First-principles data

Crystal; Symmetry; Method; Theoretical bandgap energy [eV]
NaHSe; R3m; HSE06; 3.54
LuCuSeS; P21/m; r2SCAN+D4; 1.65